Computed values

Q: What does MACE-MPA-0+D3(BJ) (machine-learned potential) give for delafossite copper indium oxide(11-20) surface [R-3m] (8.4-Å-thick slab)?
A: The surface energy σ is 1.13 J/m^2.

Task: estimate the GGA-PBEsol result for NiVTe4(010) surface [P2_1/m] (7.2-Å-thick slab).
Answer: work function 4.65 eV